Computed values

Calculations on Si at the Σ3 (112)[1-10] symmetric tilt grain boundary in fcc Cu (most stable site, one solute atom per 0.63 nm²) with r2SCAN yield a shortest Si-Cu distance from the solute of 2.40 Å, a Bader charge of the Si solute of 0.16 e and a Voronoi volume of the Si solute of 10.8 Å³.